[PBEsol] YAgSSe (#4): direction-averaged hole mass mh (harmonic mean) = 0.487 m0, Voigt–Reuss–Hill shear modulus = 30.55 GPa, modulus of elasticity (Hill average) = 79.14 GPa, Poisson's ratio (Hill) = 0.295, longitudinal sound velocity vl (polycrystalline) = 4.276 km/s
[optB88-vdW] HfS2 (R-3m), sheet, 2 layers: direction-averaged hole mass mh (harmonic mean) = 0.260 m0
[vdW-DF2] CaAg2SnS4 (#121): direction-averaged hole mass mh (harmonic mean) = 0.546 m0
[r2SCAN+D3(BJ)-ATM] ordered Mg0.25Cd0.25Zn0.5Te (#160): direction-averaged hole mass mh (harmonic mean) = 0.303 m0
[SG4] Li2SrAsH (Cmcm): direction-averaged hole mass mh (harmonic mean) = 0.356 m0, Voigt–Reuss–Hill shear modulus = 30.81 GPa, modulus of elasticity (Hill average) = 73.37 GPa, Poisson's ratio (Hill) = 0.191, longitudinal sound velocity vl (polycrystalline) = 4.785 km/s
[PBEsol] ZnHf2O5 (#63) (remark: doubtful): direction-averaged hole mass mh (harmonic mean) = 2.710 m0
[HSE06] LiBS2 (#122): direction-averaged hole mass mh (harmonic mean) = 0.472 m0
[PBEsol] Cd2Ge2P3As (C2): direction-averaged hole mass mh (harmonic mean) = 0.104 m0, Voigt–Reuss–Hill shear modulus = 34.78 GPa, modulus of elasticity (Hill average) = 89.53 GPa, Poisson's ratio (Hill) = 0.287, longitudinal sound velocity vl (polycrystalline) = 4.881 km/s, vt (polycrystal) = 2.667 km/s
[TM] ordered Sn0.5Ge0.5SSe (#8), two-dimensional (2D) nanosheet, 1 layer: direction-averaged hole mass mh (harmonic mean) = 0.507 m0
[rVV10] ZrTeS4 (P2/m), sheet, 1 layer: direction-averaged hole mass mh (harmonic mean) = 0.316 m0
[r2SCAN] CoAsO4 (#12) (remark: doubtful): direction-averaged hole mass mh (harmonic mean) = 4.339 m0
[MS-PBEl] RbSr2BiO5 (Immm) (remark: doubtful): direction-averaged hole mass mh (harmonic mean) = 2.762 m0